| Crystal | System | Method | Remark | EB(Zn 2p) − ⟨EB(Zn 2p, defect-free film)⟩ [eV] |
|---|---|---|---|---|
| reduced-density amorphous InGaZnO4 (ρ = 4.75 g cm⁻³) | Zn atom (neighbours O at 2.01, 2.04, 2.10 and 2.10 Å; H at 1.84 and 2.00 Å; nearest metal In at 2.97 Å; 1.84 Å from the defect) at an O vacancy holding two H (charge 0; as two H on metals; the missing O was bonded to 2 In, 1 Ga and 1 Zn; nearest metals Zn at 2.0 Å, Ga at 2.4 Å, In at 2.5 Å, In at 2.5 Å and Ga at 3.3 Å) | HSE06 ΔSCF on r2SCAN geometries | not checked against measurements; a learned potential made the glass | -0.20 |